## freestanding (100)-oriented monoclinic HfO2 (P21/c) thin film with a thickness of 12 cation layers, adsorbate-free
r²SCAN+rVV10 results
remark: this method missed its lab check
percentage change from bulk in the separation of cation layers 1 and 2 (labelled from the surface inwards, mean of upper and lower faces): -2.2 %
percentage change from bulk in the separation of cation layers 2 and 3 (labelled from the surface inwards, mean of upper and lower faces): 0.2 %
percentage change from bulk in the separation of cation layers 3 and 4 (labelled from the surface inwards, mean of upper and lower faces): -0.1 %
percentage change from bulk in the separation of cation layers 4 and 5 (labelled from the surface inwards, mean of upper and lower faces): 0.0 %
percentage change from bulk in the separation of cation layers 5 and 6 (labelled from the surface inwards, mean of upper and lower faces): 0.0 %
percentage change from bulk in the separation of cation layers 6 and 7 (labelled from the surface inwards, mean of upper and lower faces): 0.0 %

## freestanding (111)-oriented monoclinic Hf0.5Zr0.5O2 (P21/c) thin film with a thickness of 8 cation layers, alternately stacked Hf and Zr planes, 2 F replacing one O at a coverage of 4 substitution(s) per 49 Å² cell on each face
r²SCAN+rVV10 results
remark: not checked against measurements
cation layer 1–2 spacing change vs. bulk (layer 1 on the higher-E_vac side): 2.9 %
cation layer 2–3 spacing change vs. bulk (layer 1 on the higher-E_vac side): 0.0 %
cation layer 3–4 spacing change vs. bulk (layer 1 on the higher-E_vac side): 0.0 %
cation layer 4–5 spacing change vs. bulk (layer 1 on the higher-E_vac side): 0.0 %
cation layer 5–6 spacing change vs. bulk (layer 1 on the higher-E_vac side): 0.1 %
cation layer 6–7 spacing change vs. bulk (layer 1 on the higher-E_vac side): 0.1 %

## free-standing ZrO2 slab (parent phase: polar orthorhombic Pca21, orientation: (111), cation layers: 5), polar axis along c, under -3% biaxial strain, clean surfaces labeled by the as-cut polarization
r²SCAN+rVV10 results
remark: this method missed its lab check; the film left that phase as it relaxed, and what it became depends on the search
interlayer relaxation between cation layers 1 and 2 relative to the bulk (numbered from the positive polar surface): -1.5 %
interlayer relaxation between cation layers 2 and 3 relative to the bulk (numbered from the positive polar surface): 0.4 %
interlayer relaxation between cation layers 3 and 4 relative to the bulk (numbered from the positive polar surface): 0.4 %
interlayer relaxation between cation layers 4 and 5 relative to the bulk (numbered from the positive polar surface): -1.5 %